a rearranged form of bare β-Si3N4(0001), after adsorbing 4.7 HF per nm², 1.50 nm² cell; r2SCAN+rVV10 (remark: a rebuilt layer, which a real surface needn't reach; from a provisional projection); mean ICOHP of the intact back bonds to Si before the modification (surface N bonded to 1 H of the added atoms) -8.09 eV; mean ICOHP of the intact back bonds to Si after the modification (surface N bonded to 1 H of the added atoms) -8.63 eV